Within HSE06-D3(BJ)//r²SCAN+rVV10, the reaction O-H* + ZrCp(NMe2)3 → O-Zr(NMe2)3* + CpH (first ligand exchange) on hydroxylated α-cristobalite SiO2(101) (single silanols, 4.9 OH/nm²) (1.63 nm² surface cell) (remark: r2SCAN+rVV10 missed its lab check on barriers; a barrierless path may exist; a higher saddle may lie on the way; includes a rearrangement after desorption) is found to have a maximum rise in energy from any state to a later one on the full reaction and desorption profile of 0.94 eV.

the gas-phase reaction [IrCl(CO)2]2 → 2 IrCl(CO)2 was studied in a collision-limit estimate on ωB97M-V//PBE0-D3(BJ) (remark: not checked against measurements), where its log10 of the upper limit to the high-pressure-limit rate constant (s⁻¹) at 200 °C equals -7.5, its log10 of the upper limit to the high-pressure-limit rate constant (s⁻¹) at 300 °C equals -2.8 and its log10 of the upper limit to the high-pressure-limit rate constant (s⁻¹) at 400 °C equals 0.5.

Within BEEF-vdW on rev-vdW-DF2 geometries, an ordered monolayer of the carboxylic acid C7HF5O2 (R-COOH → RCOO* + ½ H2, R = pentafluorophenyl) on unmodified copper (100) (molecular coverage 3.94 nm⁻², 2 per periodic cell) (remark: not checked against measurements) is found to have a per-molecule reaction energy ΔE_r (from the uncoated surface and gaseous reactant, ΔE_r < 0 favorable) of -1.16 eV and a substrate work function before coating of 4.74 eV.

*CF3C(O)O → *CF3CO + *O over Rh(100) was studied in optB88-vdW//rev-vdW-DF2 (remark: not checked against measurements), where its reaction energy for separately adsorbed reactants and products equals -0.20 eV.

The complex formed by a C-on-O substitution and a N-on-O substitution in polar orthorhombic hafnium oxide (Pca21) (charge 0, spin 1/2, on the O site with 4 Hf at a mean 2.18 Å and the O site with 4 Hf at a mean 2.18 Å, about C1 symmetry, nucleus: Hf with 6 O at 2.03 to 2.38 Å and 1 C at 2.57 Å, 2.57 Å from the atom with the most spin) was studied in PBEsol on HSE06 geometries (remark: the electron may be partly the host's own), where its Voronoi spin population of the atom equals 0.048 electrons.

Within rev-vdW-DF2//r²SCAN+rVV10, the reaction O(g) → O(surface) on initially bare Ir(111), after adsorbing 7.9 O per nm² (0.76 nm² cell) (remark: r2SCAN+rVV10 missed its lab check) is found to have an average reaction energy from zero to this coverage of -4.79 eV.

The complex formed by an Al-on-Mg substitution and interstitial H in B1 magnesium oxide (charge +1, spin 1/2, about Cs symmetry, nucleus: Mg with 1 H at 1.87 Å and 6 O at 2.07 to 2.20 Å, 1.87 Å from the atom with the most spin, mean of 2 alike) was studied in hybrid DFT (HSE06) (remark: this charge is never the stable one; the isotropic part lacks core polarization), where its isotropic hyperfine constant a(²⁵Mg) equals 2.11 MHz and its ²⁵Mg axial hyperfine parameter b (A∥ = a + 2b) equals -0.74 MHz.

Within RPBE//r²SCAN+rVV10, the reaction SiH2Cl* + H* → SiH2* + HCl(g) (elimination from an adsorbed fragment; the group's Cl leaves with the other site's H) at neighbouring atoms of two dimers in one row (Ge-SiH2Cl and Ge-H) on otherwise hydrogen-terminated Ge(001) 2x1 surface (surface cell area 2.56 nm²) (remark: not checked against measurements; the path ends above the lowest product, and the step's own rise may be far lower; the path's product lies well above the lowest) is found to have a maximum uphill energy along the full pathway through desorption, from any state to any later one of 2.49 eV.

conversion of adsorbed Mo((CH3)3CN)2(N(CH3)2)2 into Mo((CH3)3CN)2(CH3NCH2)(N(CH3)2)* plus adsorbed H on Mo(110), CN precoverage 4.6 nm⁻² (1.75 nm² surface supercell) was studied in RPBE//rev-vdW-DF2 (remark: this method puts whole depositions too far uphill; the surface itself rearranges; the layer rearranges into a higher form than its reference, and a lower one may exist), where its reaction energy for separately adsorbed reactants and products equals -0.82 eV.

Within RPBE at r²SCAN's lattice, the complex formed by a N-on-O substitution and a Si-on-Al substitution in rhombohedral lanthanum aluminate (R-3c) (charge +1, C1 symmetry, atom: the defect's N, with 1 Si, 1 Al and 3 La as neighbours) is found to have a highest local vibrational mode (LVM) frequency with only this atom allowed to move of 659 cm-1.

polar orthorhombic Hf0.5Zr0.5O2 (space group Pca2_1) with 6.25% of the cations replaced by Ge and 6.25% by Ti (zero external stress, one special quasi-random Hf14Zr14Ge2Ti2O64 cell, domain-wall-free switching with interchange of the spacer and polar layers) was studied in r²SCAN+rVV10 (remark: another path to the same state is lower), where its average volume per cation in the transition-state structure equals 34.72 Å^3 and its theoretical electronic band gap (at the transition state) equals 3.80 eV.

A recoiling Sb atom in AlSb (F-43m) (bonded to 4 Al, 144-atom cell at 0 K, kicked along [-0.2 -1 -0.57], 29° from pointing at a bonded neighbour, on a line that passes 1.3 Å from the Al atom 2.3 Å ahead, one trajectory after a recoil of 17.2 eV) was studied in HSE06 on r²SCAN geometries (remark: not checked against measurements), where its stored energy of the relaxed damage equals 4.93 eV.